Q: What does rev-vdW-DF2 give for an ordered monolayer of the thiol C6H6S (R-SH → RS* + H*, R = phenyl, H* on a surface anion) on bare tetragonal SrTiO3(001), TiO2-ended (grafting density 4.95 molecules/nm², 3 per simulation cell) (remark: this kind of calculation missed its lab check; such changes were mostly too negative; not every molecule is bonded to the surface; protons moved, so the layer isn't quite the equation's product)?
A: The coating-induced work function change Δφ from the vacuum level shift under flat-band conditions is 0.40 eV.

Q: What does rev-vdW-DF2 give for an ordered monolayer of the phosphonic acid C4H11O3P (R-PO(OH)2 → RPO3H* + H*, R = butyl, H* on a surface anion) on clean α-Al2O3(1-102) surface (grafting density 4.11 molecules/nm², 1 per simulation cell) (remark: this kind of calculation missed its lab check; such changes were mostly too negative)?
A: The coating-induced work function change Δφ from the vacuum level shift under flat-band conditions is -1.19 eV.

Q: What does rev-vdW-DF2 give for an ordered monolayer of the thiol C11H24S (R-SH → RS* + H*, R = undecyl, H* on a surface anion) on bare AlN(10-10) (4.32 molecules per nm², 2 per cell) (remark: this kind of calculation missed its lab check; such changes were mostly too negative)?
A: The coating-induced work function change Δφ from the vacuum level shift under flat-band conditions is -0.47 eV.

Q: What does optB88-vdW on rev-vdW-DF2 geometries give for an ordered monolayer of the sulfonic acid C18H38O3S (R-SO3H → RSO3* + H*, R = octadecyl, H* on a surface anion) on adsorbate-free rutile-type SnO2(110) (grafting density 3.11 molecules/nm², 2 per simulation cell) (remark: this kind of calculation missed its lab check; sensitive to the slab's thickness; such changes were mostly too negative)?
A: The coating-induced work function change Δφ from the vacuum level shift under flat-band conditions is -1.26 eV.

Q: What does rev-vdW-DF2 give for an ordered monolayer of the amine C10H6F17N (R-NH2 → RNH2*, R = 1H,1H,2H,2H-perfluorodecyl) on unmodified platinum (111) (grafting density 2.5 molecules/nm², 1 per simulation cell) (remark: this kind of calculation missed its lab check; such changes were mostly too negative)?
A: The work function shift ΔΦ on coating is -1.43 eV.

Task: estimate the r2SCAN+rVV10 on rev-vdW-DF2 geometries result for an ordered monolayer of the amine C10H6F17N (R-NH2 → RNH2*, R = 1H,1H,2H,2H-perfluorodecyl) on unmodified copper (100) (grafting density 2.63 molecules/nm², 1 per simulation cell) (remark: this kind of calculation missed its lab check; such changes were mostly too negative).
Answer: work function shift ΔΦ on coating -1.01 eV

Task: estimate the r2SCAN+rVV10 on rev-vdW-DF2 geometries result for an ordered monolayer of the carboxylic acid C12H22O2 (R-COOH → RCOO* + ½ H2, R = undec-10-enyl) on unmodified ruthenium (0001) (grafting density 5.29 molecules/nm², 1 per simulation cell) (remark: this kind of calculation missed its lab check; such changes were mostly too negative).
Answer: work function shift ΔΦ on coating -1.51 eV

Q: What does r2SCAN+rVV10 on rev-vdW-DF2 geometries give for an ordered monolayer of the phosphonic acid C11H25O3P (R-PO(OH)2 → RPO3H* + ½ H2, R = undecyl) on unmodified silver (111) (grafting density 3.47 molecules/nm², 1 per simulation cell) (remark: this kind of calculation missed its lab check; such changes were mostly too negative)?
A: The work function shift ΔΦ on coating is -0.48 eV.